DFT results

At the DFT-r2SCAN level, tetragonal Ni2RuGa3 [No. 123] shows a ρλ product along the least favorable axis of 24.7 ×10⁻¹⁶ Ω m².
At the DFT-r2SCAN level, SrCa4Rh2 [Ima2] shows a ρλ product along the least favorable axis of 36.4 ×10⁻¹⁶ Ω m².
According to DFT-r2SCAN, tetragonal ZnGaAl2 [No. 123] has a ρλ product along the least favorable axis of 5.98 ×10⁻¹⁶ Ω m².
At the DFT-r2SCAN level, orthorhombic La2Ga3Ge4 [No. 64] shows a ρλ product along the least favorable axis of 140 ×10⁻¹⁶ Ω m².
According to DFT-r2SCAN, monoclinic Au6Zn5Sn [No. 10] has a ρλ product along the least favorable axis of 12.3 ×10⁻¹⁶ Ω m².
According to DFT-r2SCAN, orthorhombic Sr7Al4Sn9 [No. 42] has a ρλ product along the least favorable axis of 106 ×10⁻¹⁶ Ω m².
At the DFT-r2SCAN level, FeZn2 [Cmcm] shows a ρλ product along the least favorable axis of 14.3 ×10⁻¹⁶ Ω m² and a spin polarization of the current of 73 %.
According to DFT-r2SCAN, orthorhombic NbFeAs [No. 62] has a ρλ product along the least favorable axis of 41.3 ×10⁻¹⁶ Ω m².